Simulation summary

Al₃CaNOF₁₂ [R3m, rhombohedral] by r²SCAN+rVV10 -> density 2.38 g/cm3, ΔE vs. competing phases 40 meV/atom, cohesive energy per atom 5.13 eV atom⁻¹
Sn₂PdO₆ [P4₂/mnm, tetragonal] by r²SCAN -> density 6.99 g/cm3, cohesive energy per atom 4.45 eV atom⁻¹
Ge3Te2Se [P3m1], temperature: 900, bands: hse06, carriers: electrons, doping: 19 by phonons at Γ and the response to a field (r²SCAN+rVV10) -> ε_s (AMSET input) 83.4, effective PO phonon energy ħω_PO 20 meV
In₅Pd₄Ni [P4/mmm, tetragonal], compare: mixture by LDA against the same mixture relaxed again -> formation energy with respect to competing phases (LDA) 18 meV/atom
Na₂SO₃ [P3̄, trigonal], element: S, hole: whole by r²SCAN, with a whole hole -> S K-edge energy at the first inflection point (full core hole) 2477.5 eV, position of the lowest-energy peak in the sulfur K-edge X-ray absorption spectrum calculated with a full 1s core hole 2478.0 eV, S K-edge XANES first-peak cross section (full core hole) 0.729 Mb, S K-edge XANES main peak position with a full core hole 2478.0 eV
RhSmS₃ [Pnma, orthorhombic] by r²SCAN (remark: 4f levels left out) -> computed smallest direct gap 0.96 eV
PbBa₃O [P6₃/mmc, hexagonal], temperature: 300, bands: hse06 by Boltzmann transport at a constant relaxation time (r²SCAN's bands fitted to HSE06's, with spin-orbit coupling) -> Seebeck coefficient α (no doping, 300 K) 64 uV/K
Ga₂In₂Tl₂Te₉ [P4̄, tetragonal] by r²SCAN+rVV10 -> mean atomic volume 32.6 Å^3/atom
GeOsS [Pmn2₁, orthorhombic] by HSE06 with spin-orbit coupling where it matters, at 300 K -> conduction-band DOS effective mass from HSE06 0.82 m_0
AlN [Pmn2₁, orthorhombic] by r²SCAN, of the electrons alone, at long wavelengths -> n_max − n_min 0.045, refractive index (RI) 2.040; vs lab value: AlN (phase not stated): refractive index 2.2 (single crystal, approximate, nearly constant over 400-600 nm)
MgTi2N3 [Immm], (010) surface by r²SCAN -> vacuum work function 2.78 eV
Ga₂Y₄BaTe₄ [P6₃/mmc, hexagonal] by r²SCAN -> redness minus yellowness (a* − b*) -2.0
Sr₃Li₄Ge₂N₆ [C2/m, monoclinic] by HSE06 -> computed smallest direct gap 3.35 eV, density 4.41 g/cm3, ΔE vs. competing phases 34 meV/atom
TaTi₅Hf₅CoCa₄O₂₈ [P1, triclinic] by r²SCAN+rVV10 -> G 97 GPa, Young's modulus E 247 GPa
Ge₄SiO₄Te₂S₄ [I4̄, tetragonal] by r²SCANh -> computed smallest direct gap 3.19 eV, density 2.99 g/cm3, ΔE vs. competing phases 57 meV/atom
Ga₂NaAs₂ [R3̄m, rhombohedral] by r²SCAN -> density 4.52 g/cm3, ΔE vs. competing phases 51 meV/atom, cohesive energy per atom 2.93 eV atom⁻¹, density of states at the Fermi level 0.19 per eV per atom